When Sc at the Si position neighboring the O interstitial in 4H-SiC (polytype 4H, total charge Q = -1, local symmetry Cs) is calculated with r2SCAN, the O–C bond length at the defect is 1.411 angstrom and the total spin magnetic moment is 0 μ_B.